First-principles data

Compound, Space group, Theory, Remark, Result
Cu2GaInO4, P-3m1, MACE-MPA-0 (machine-learned potential), without LO-TO splitting, maximum zone-center phonon frequency (no LO-TO splitting) 658 cm-1
BaPbZr2O6, P4/mmm, PBEsol, -, formation energy per atom -3.0 eV atom⁻¹